Simulation summary

formula & symmetry & case & functional & remark & result \\
\hline
orthorhombic Hf$_{0.5}$Zr$_{0.5}$O$_{2}$(100) slab supported on non-crystalline SiO$_{2}$ & - & Zr atom (bonded to 6 O at 2.06 to 2.21 Å and 1 F at 2.07 Å; bonded to the added F; 1.6 Å into the orthorhombic Hf0.5Zr0.5O2 from the interface) at an O vacancy with added F (charge +1; 0.7 Å into the orthorhombic Hf0.5Zr0.5O2 from the interface) in a stack & r²SCAN ΔSCF on HSE06 geometries & atoms' shifts narrowly missed their lab check; one small model of the interface; the alloy is an ordered stand-in & Zr 3d core-level binding-energy shift relative to the mean line inside the defect-free orthorhombic Hf$_{0.5}$Zr$_{0.5}$O$_{2}$ 0.46 eV \\
Ge & Fd-3m & S on Ge's site at the 90° Shockley partial, Burgers vector 1/6⟨112⟩, line along ⟨110⟩, glide plane (111), core structure: glide set, with the double-period reconstruction, one defect per 16.1 Å of line & r2SCAN & - & S nearest-neighbour distance at the dislocation core (q = 0) 2.31 Å; Löwdin charge on S at the dislocation core in charge state 0 -0.21 e; distance of the lowest-energy site from the dislocation core centre, charge state 0 0.8 Å; excess Voronoi volume of its most stable site in the clean dislocation core, for charge state 0 1.5 % \\